Calculated properties

DFT (LDA) gives CsNbN₂ (cesium niobium nitride) [Fd3̄m] an average volume per atom of 22 A^3/atom.
DFT (PBEsol) gives Mg3SeTe2 [P-3m1] an average volume per atom of 24 A^3/atom.